| crystal | case | functional | remark | result |
|---|---|---|---|---|
| H-terminated Ge(111) (one H per surface Ge atom) | etch step (*Ge)SiBr3 + HCl(g) → *GeH + SiBr3Cl(g) (HCl breaking the last Si-Ge back bond), cell area 1.25 nm² | transition-state theory on RPBE//r2SCAN+rVV10 | r2SCAN+rVV10 missed its lab check on barriers | common logarithm of the rate in s⁻¹ per empty site for crossing the barrier from the gas at 1 Torr and 25 °C -33.0; common logarithm of the rate in s⁻¹ per empty site for crossing the barrier from the gas at 1 Torr and 250 °C -17.6; common logarithm of the rate in s⁻¹ per empty site for crossing the barrier from the gas at 1 Torr and 600 °C -9.3 |
| α-cristobalite SiO2(101) with 4.9 NH2 per nm² | etch step (*O)2Si(OH)2 + H2O(g) → (*O)Si(OH)3 + *OH (H2O breaking the Si-O back bond; once the site has reacted with 1 H2O), cell area 1.63 nm² | transition-state theory on rev-vdW-DF2//r2SCAN+rVV10 | r2SCAN+rVV10 missed its lab check on barriers; the surface is metastable, as it has a lower form | common logarithm of the rate in s⁻¹ per empty site for crossing the barrier from the gas at 1 Torr and 25 °C -14.3; common logarithm of the rate in s⁻¹ per empty site for crossing the barrier from the gas at 1 Torr and 250 °C -7.6; common logarithm of the rate in s⁻¹ per empty site for crossing the barrier from the gas at 1 Torr and 600 °C -3.9; log10 of the rate constant in s⁻¹ for reaction from the adsorbed state at 25 °C -10.5; log10 of the rate constant in s⁻¹ for reaction from the adsorbed state at 250 °C -0.8; log10 of the rate constant in s⁻¹ for reaction from the adsorbed state at 600 °C 4.3 |
| amorphous HfF4 | ligand transfer F* + HCOOH → HCOO* + HF, which hands HCOO to a top Hf atom (originally bonded to 6 F), 1.39 nm² cell | transition-state theory on HSE06-D3(BJ)//r2SCAN+rVV10 | r2SCAN+rVV10 missed its lab check on barriers; a lower path may exist; one site of one small amorphous model | log10 of the pseudo-first-order rate constant in s⁻¹ per free site, from the gas at 1 Torr and 350 °C -2.9; log10 of the rate constant (s⁻¹) from the adsorbed state at 150 °C -8.9; log10 of the rate constant (s⁻¹) from the adsorbed state at 250 °C -4.7; log10 of the rate constant (s⁻¹) from the adsorbed state at 350 °C -1.8 |
| Si(111) with one F on each top Si atom | etch step (*Si)SiF3 + Cl(g) → *Si• + SiClF3(g) (Cl• breaking the last Si-Si back bond; once the site has reacted with 2 F2), 1.15 nm² supercell | transition-state theory on RPBE//r2SCAN+rVV10 | r2SCAN+rVV10 missed its lab check on barriers; an adsorbed atom starts beneath the surface; semilocal DFT tends to lower or remove radicals' barriers; without the halogen atom's spin-orbit coupling | log10 of the pseudo-first-order rate constant in s⁻¹ per free site, from the gas at 1 Torr and 25 °C 1.1; log10 of the pseudo-first-order rate constant in s⁻¹ per free site, from the gas at 1 Torr and 250 °C 2.5; log10 of the pseudo-first-order rate constant in s⁻¹ per free site, from the gas at 1 Torr and 600 °C 3.3 |
| fluorinated α-Al2O3(0001) with 15.3×10¹⁴ F/cm² | ligand transfer F* + SiCl4 → Cl* + SiFCl3, which hands Cl to a top Al atom (originally bonded to 3 O and 3 F; already with 2 Cl in place of as many F), 1.37 nm² supercell | transition-state theory on r2SCAN+rVV10 | this method missed its lab check on barriers; a higher saddle may lie on the way; a lower path may exist; a surface atom is also pulled from its site | log10 of the pseudo-first-order rate constant in s⁻¹ per free site, from the gas at 1 Torr and 150 °C -26.6; log10 of the pseudo-first-order rate constant in s⁻¹ per free site, from the gas at 1 Torr and 250 °C -20.9; log10 of the pseudo-first-order rate constant in s⁻¹ per free site, from the gas at 1 Torr and 350 °C -17.0; log10 of the rate constant (s⁻¹) from the adsorbed state at 150 °C -19.2; log10 of the rate constant (s⁻¹) from the adsorbed state at 250 °C -12.9; log10 of the rate constant (s⁻¹) from the adsorbed state at 350 °C -8.6 |
| Ge(001)-(2×1):H | reaction Si2H6(g) + H* → Si2H5* + H2(g) (exchange with a surface group; the molecule's Si atom gives one of its own H atoms to the leaving group, and takes the surface's) at a surface Sn atom next to Ge, 2.56 nm² supercell | transition-state theory on ωB97M-V//r2SCAN+rVV10 | not checked against measurements | lg(r/s⁻¹) per free surface site, gas → TS, 1 Torr, 300 °C -12.8; lg(r/s⁻¹) per free surface site, gas → TS, 1 Torr, 400 °C -10.3; lg(r/s⁻¹) per free surface site, gas → TS, 1 Torr, 500 °C -8.5; log10 of the rate constant in s⁻¹ from the adsorbed state at 300 °C -5.8; log10 of the rate constant in s⁻¹ from the adsorbed state at 400 °C -2.9; log10 of the rate constant in s⁻¹ from the adsorbed state at 500 °C -0.7 |
| hydroxylated β-Ga2O3(010) with 5.8 terminal and 5.8 bridging OH/nm² | reaction O-GaEt2* + N2O → O-GaEt(OEt)* + N2 (oxidant's insertion; following O-H* + GaEt3 → O-GaEt2* + C2H6; the grafted Ga is bonded to one O and one OH of the surface), 1.37 nm² supercell | transition-state theory on RPBE//r2SCAN+rVV10 | not checked against measurements | lg(r/s⁻¹) per free surface site, gas → TS, 1 Torr, 100 °C -25.8; lg(r/s⁻¹) per free surface site, gas → TS, 1 Torr, 200 °C -19.6; lg(r/s⁻¹) per free surface site, gas → TS, 1 Torr, 300 °C -15.6; lg(r/s⁻¹) per free surface site, gas → TS, 1 Torr, 400 °C -12.8 |
| clean (2×2)-reconstructed GaAs(111)A surface | reaction PH3(g) → PH2* + H* (dissociative adsorption; PH2 goes to the Ga atom and H to the As atom) at two bonded surface atoms (bare Ga and bare As), 1.66 nm² supercell | transition-state theory on ωB97M-V//r2SCAN+rVV10 | r2SCAN+rVV10 missed its lab check on barriers | lg(r/s⁻¹) per free surface site, gas → TS, 1 Torr, 400 °C -5.4; lg(r/s⁻¹) per free surface site, gas → TS, 1 Torr, 550 °C -3.9; lg(r/s⁻¹) per free surface site, gas → TS, 1 Torr, 700 °C -2.8; log10 of the rate constant in s⁻¹ from the adsorbed state at 400 °C 1.4; log10 of the rate constant in s⁻¹ from the adsorbed state at 550 °C 3.3; log10 of the rate constant in s⁻¹ from the adsorbed state at 700 °C 4.7 |